DFT results

[DFT-r2SCAN] UV₂Al₂₀(111) slab (Fd3̄m), outermost layer 3 Al, subsurface 3 Al and U and, on the other side, outermost layer 6 Al, subsurface 3 Al: mean surface energy = 1.30 J/m², mean tensile surface stress averaged over directions = 1.6 N/m
[DFT-r2SCAN] YWN3 (C2/c), (110) surface, ending in half a plane of N over Y: filled surface states above valence top = 0.67 eV, empty surface states below conduction bottom = 0.14 eV, tensile surface stress averaged over directions = 0.9 N/m
[PBE0] BN (boron nitride) (F4̄3m), (O(N)–V(B)) defect complex: binding energy (positive if they attract) (O_N(+1) + v_B(0) → O_N–v_B(+1)) = 1.29 eV, binding energy (positive if they attract) (O_N(+1) + v_B(-1) → O_N–v_B(0)) = 2.90 eV, binding energy (positive if they attract) (O_N(+1) + v_B(-2) → O_N–v_B(-1)) = 3.53 eV
[r2SCAN with HSE06 band edges] alpha-germanium nitride, Si(N), crystallographic site 6c, frac. coords. [0.0, 0.68, 0.04] (remark: further charges may be stable): emission width at 300 K (hole capture at charge -1) = 0.50 eV
[PBE0] β-gallium oxide (C2/m), (Mg(Ga)–Sn(Ga)) defect complex: transition level above valence band (+1/0) = 0.88 eV
[DFT-r2SCAN] C40 VSi2 (P6222), (10-10) surface, ending in half a plane of V over 2 Si: work function = 3.96 eV [measured: VSi2 (P6222): work function 3.2 eV (298 K)]
[DFT-r2SCAN] YPt₂Si₂(100) slab (P4/nmm), outermost layer YPt₂Si₂, subsurface YPt₂Si₂: outer atoms move out from slab middle (Y) = -0.15 Å
[r2SCAN+rVV10 with HSE06 band edges] SbAsTeSe₂ (R3m), Te(Se), 3a site, fractional coordinates 0, 0, 0.39, growth limit where the defect forms most readily: formation energy with Fermi level in mid gap = 0.04 eV
[r2SCAN+rVV10 with HSE06 band edges] monoclinic GeP (C2/m), As on P's site, site 4i at 0.04 0 0.33, in the growth that favours it most: formation energy with Fermi level at valence band top (charge 0) = -0.01 eV, formation energy with Fermi level at valence band top (charge -2) = 2.85 eV
[r2SCAN+rVV10] Sn₀.₄₈₅Zr₀.₅₁₅Se₂ (P3̄m1), substitutionally disordered alloy: mean nearest neighbour distances (Sn–Se) = 2.71 Å, mean nearest neighbour distances (Zr–Se) = 2.70 Å
[DFT-HSE06] YIn₃S₆ (P2₁/m), In(Y): transition level above valence band (+2/0) = 0.80 eV, transition level below conduction band (+2/0) = 1.18 eV, transition level above valence band (0/-1) = 1.42 eV, transition level below conduction band (0/-1) = 0.56 eV, transition level above valence band (-1/-2) = 1.60 eV, transition level below conduction band (-1/-2) = 0.38 eV
[r2SCAN with HSE06 band edges] Sr₂(CN₂)Cl₂ (C2/m), Li(Sr) (remark: further charges may be stable): zero phonon line (electron capture at charge 0) = 4.01 eV, relaxation energy (electron capture at charge 0) = 0.96 eV, mean phonon energy (electron capture at charge 0) = 53 meV, lower bound on the Huang Rhys factor (electron capture at charge 0) = 17.9, classical barrier to nonradiative capture (electron capture at charge 0) = 2.43 eV, emission peak if radiative (electron capture at charge 0) = 3.05 eV
[DFT-r2SCAN] Ti₂In₅(110) slab (P4/mbm), outermost layer TiIn₂, subsurface 2 In: work function = 4.22 eV
[r2SCAN+U] Mn₂HfWO₈(010) slab (Cmmm), outermost layer 2 O, subsurface Mn₂HfWO₄: outer atoms move out from slab middle (O) = -0.03 Å
[DFT-r2SCAN] CaY₂O₄ (Cmcm), self-localized electron (remark: no self-trapped carrier was found): trapping energy = 0.00 eV
[DFT-HSE06] 21R-silicon carbide, Al(Si), at (0, 0, 0.24), Wyckoff 3a (remark: further charges may be stable): transition level above valence band (0/-1) = 0.39 eV, transition level below conduction band (0/-1) = 2.34 eV [measured: SiC (6H, P63mc): defect level above the valence band 239 meV (for Al, shallow acceptor), defect level above the valence band 220 meV (for Al, acceptor)]